Calculated properties

compound & space group & system & theory & remark & result \\
\hline
FeBiO4 & I41md & - & DFT (PBEsol) & - & mean density of states in a window of roughly ±0.4 eV centred on EF 0.218 states/eV per atom; spin polarisation near the Fermi level -33.32 %; modulus of rigidity (Hill average) 38.32 GPa; Young's modulus (Voigt–Reuss–Hill average) 103.0 GPa; elastic modulus C11 193.9 GPa; elastic modulus C12 -2.45 GPa \\
CaAu2Zn5 & Immm & neutral carbon interstitial (C_i), 24-atom cell, μi = μi(pure element) & vdW-DF3-opt2 & doubtful: it includes the strain energy of another functional's geometry & formation energy E_f 2.55 eV \\
Zn6S5Te & C2 & (100) surface, 5.8 Å film & Stillinger-Weber (force field) & - & E_surf 1.11 J m-2 \\
La3Rh7Au2 & C2/m & neutral Au vacancy, 36-atom cell, from the pure elements & r2SCAN meta-GGA & - & formation energy E_f 1.38 eV \\
LaY3Te4O4 & C2 & - & SCAN+rVV10 & - & mean density of states in a window of roughly ±0.4 eV centred on EF 0.186 states/eV per atom \\
InAl5 & P4/mmm & (110) slab, 10.4 Å thick & HSE06 hybrid DFT & - & mean density of states in a window of roughly ±0.2 eV centred on EF 0.379 states/eV per atom \\
In5Ga2As3Sb4 & Cm & neutral antimony on the indium site (SbIn) (site 5 of 5), cell size N_atoms = 42 & DFT-LDA & doubtful: the moment doesn't fit the electron count, so bands are partly filled on this k-mesh & net spin magnetic moment per cell 0.521 μ_B; maximum local spin moment 0.074 μ_B \\
SrHg3 & P63/mmc & (0001) slab, 10.2 Å thick & v2-sregTM & doubtful & mean density of states in a window of roughly ±0.2 eV centred on EF 0.588 states/eV per atom \\
Hf6AgSb2 & - & (10-10)-oriented slab, film thickness ~13 Å, plane indexed on the ordered lattice & DFT (PBEsol) & - & calculated bandgap energy 0.00 eV \\
Hf3AlN & Cmcm & - & AM05 & doubtful: it includes the strain energy of another functional's geometry & ΔHf -1.01 eV per atom \\
Ir2RhCo4Ni & P4/mmm & neutral rhodium on the nickel site (RhNi), 32-atom cell, μi = μi(pure element) & r2SCAN meta-GGA & doubtful & formation energy E_f 0.20 eV \\
δ′-niobium nitride & - & palladium incorporated on the niobium sublattice (PdNb), sublattice concentration 1/18 & HSE03 & - & mean density of states in a window of roughly ±0.4 eV centred on EF 0.157 states/eV per atom \\